Simulation summary

| Crystal | Space group | System | Theory | Remark | Result |
|---|---|---|---|---|---|
| OsSiS | Pmn21 | - | r2SCAN | - | net magnetic moment μ 0.00 Bohr magnetons per atom |
| M'-YTaO₄ | P2/c, monoclinic | - | HSE06 | - | net magnetic moment μ 0.00 Bohr magnetons per atom |
| BaRuP | P4/nmm, tetragonal | - | r2SCAN | - | Drude plasma frequency calculated with r2SCAN 2.41 eV; ρ(300 K) for 8 nm × 8 nm wire from r2SCAN 67.2 μΩ cm; ρph(77 K) from Ziman's formula with r2SCAN 7.86 μΩ cm; phonon-limited (1/ρ)(dρ/dT) at T = 300 K from r2SCAN 0.37 % per K; Drude relaxation time at 300 K (r2SCAN) 17.9 fs; electrical resistivity anisotropy ratio (max/min) 1.85 |
| KB₂F₇ | Pc, monoclinic | - | HSE06 | - | calculated smallest direct band-gap energy Eg,dir 10.94 eV |
| CsNa₂P | Fm3̄m, cubic | - | r2SCAN+rVV10 | without LO-TO splitting | highest Γ-point phonon frequency 147 cm⁻¹ |
| K₂Mg(CO₃)₂ | R3̄m, rhombohedral | - | r2SCAN | - | electronic contribution to the dielectric constant from r2SCAN 2.47 |
| RbBiHf₂O₆ | R3, rhombohedral | - | r2SCAN | - | mass density 8.55 g cm⁻³; energy above the convex hull of competing phases 19 meV per atom; atomisation energy per atom 6.13 eV atom⁻¹ |
| Yb2O2(CN2) | P-3m1 | - | r2SCAN | - | volume per atom 13.2 Å^3/atom |
| Sr₂CaHg₂ | I4/mmm, tetragonal | wavelength: 633, thickness: 10 | PBEsol | - | lowest principal plasma energy 3.13 eV; middle principal plasma frequency normalised by the highest 1; optical reflectance for 633 nm light 67 %; LSPR quality factor −ε′/ε″ (λ = 633 nm) 1.12; CIE 1976 lightness (L*) 81; colour coordinate a* 5 |
| LaLuF₆ | P6̄, hexagonal | - | DD-r2SCANH with spin-orbit coupling | - | lowest direct band-to-band transition energy minus band gap in DD-r2SCANH 0.09 eV |
| HfS₂ | Pnma, orthorhombic | - | r2SCAN+rVV10 | - | volume per atom 17.6 Å^3/atom |
| ThWB₄ | Cmmm, orthorhombic | - | r2SCAN | - | highest zone-centre vibrational wavenumber excluding the longitudinal-optical (LO) shift 863 cm⁻¹; minimum optical vibrational frequency 125 cm⁻¹; rms vibrational wavenumber 490 cm⁻¹ |
| Ta2B | I4/mcm | - | r2SCAN | - | flat-surface absorptance averaged over the solar spectrum 44 %; LSPR quality factor −ε′/ε″ (λ = 633 nm) 0.00; optical reflectance for 633 nm light 53 %; variation of reflectance R with polarisation at 633 nm 4 points; middle principal plasma frequency normalised by the highest 0.60 |
| AlSBr | Pnma, orthorhombic | - | r2SCAN+rVV10 | - | mass density 3.03 g cm⁻³; energy above the convex hull of competing phases -8 meV per atom; atomisation energy per atom 4.03 eV atom⁻¹ |
| TaWTe₄ | Pm, monoclinic | - | vdW-DF-cx | - | net magnetic moment μ 0.00 Bohr magnetons per atom |
| K2SrMgI4Br2 | Cmc21 | - | r2SCAN | - | volume per atom 41.6 Å^3/atom |